When Hf4Nb4Ni3Pd (space group No. 107) is calculated with WC (remark: doubtful: it includes the strain energy of another functional's geometry), the alloy formation enthalpy from the P4/nmm parent compounds HfNbPd and HfNbNi is 9.971 meV/atom.